First-principles data

Ta₄N₅ (I4/m) | r²SCAN+rVV10 | mean atomic volume 11.1 Å3/atom
CsCuO (Pnma) | Boltzmann equation in the hybrid HSE06 | off-diagonal fraction κ_OD/κ_L at 300 K from phonon Boltzmann transport at the HSE06 level 16.63 % | max/min LTC anisotropy at 300 K (DFT-HSE06 + BTE) 3.59 | HSE06 Boltzmann-transport lattice thermal conductivity κ_l along the poorest-conducting direction at 300 K 0.49 W m-1 K-1 | avg. phonon linewidth/frequency (300 K, BTE, HSE06) 6.64 % | average lattice thermal conductivity at 300 K (HSE06) 0.91 W m-1 K-1